compound	case	functional	remark	isotropic ⁴⁷Ti hyperfine coupling a [MHz]	axial ⁴⁷Ti hyperfine coupling b (A∥ = a + 2b) [MHz]
anatase (TiO2)	Co substituting for Ti (Co_Ti), charge +1, spin 1, about Cs symmetry, nucleus: Ti with 6 O at 1.94 to 2.00 Å, 3.01 Å from the atom with the most spin	PBEsol on HSE06 geometries	hardly checked against measurements for such a metal; a lower, rearranged state exists; another electronic state than HSE06's	-0.62	-0.17